According to DFT-PBEsol, MnFe2Al (I4/mmm) has a cell volume per atom of 11.1 Å^3/atom.

According to PET-OMat-S (machine-learned potential), ScRhSnAl4 intermetallic (P4/mmm, No. 123) has a lowest zone-center optical phonon frequency (negative if imaginary) of 106.6 cm^-1.

According to MACE-MPA-0 (machine-learned potential), Co3Pd2Fe3 (P3m1) has a formation energy from the elements of 0.08 eV atom⁻¹.

At the DFT-r2SCAN level, W2TaS4Se2 (P3m1, No. 156) ((0001) in-plane biaxial strain of +2.25%) shows a computed bandgap of 0.00 eV.

According to revTPSS, sodium rhodium sulfide (NaRhS2) (P-3m1, No. 164) has a computed minimum direct energy gap of 1.181 eV.

At the PBEsol+DMFT level, NiAu5Ga2Bi2 (P3m1) shows a largest persistent d-electron local moment in the paramagnet of 0.074 μ_B, a max. instantaneous d moment of 0.956 μ_B and a ratio of the quasiparticle effective mass to the band mass of 1.096.

According to optB88-vdW, W2CoAg intermetallic (Pmm2, No. 25) has a computed bandgap of 0.00 eV.

At the rSCAN level, Ir2GaB (Cmcm) shows a DOS near E_F (about ±0.2 eV) of 0.267 states/eV per atom.

At the PBEsol+DMFT level, Ca2MnO3 (Immm) shows a largest persistent d-electron local moment in the paramagnet of 4.856 μ_B and a max. instantaneous d moment of 4.870 μ_B.

According to DFT-r2SCAN, LiNaGeTeO6 (R3, No. 146) ((0001) in-plane biaxial strain of -1%) (remark: doubtful) has a hole effective mass m_h* harmonically averaged over directions of 5.405 mₑ.

At the DFT-r2SCAN level, hafnium scandium nitride (Hf2ScN) (P6_3/mmc, No. 194) ((10-10) in-plane biaxial strain of -3%) (remark: doubtful) shows an elastic strain energy of 29.66 meV atom⁻¹.

At the DFT-PBEsol level, half-Heusler PdTiGe shows an arithmetic mean of the Voigt and Reuss shear moduli of 55.02 GPa, a Hill Young's modulus E_H of 147.1 GPa, an energy difference ΔE with respect to the Pnma phase of 117.3 meV atom⁻¹, a Poisson's ratio (Voigt–Reuss–Hill average) of 0.337 and an aggregate compressional wave velocity V_P of 5.495 km s⁻¹.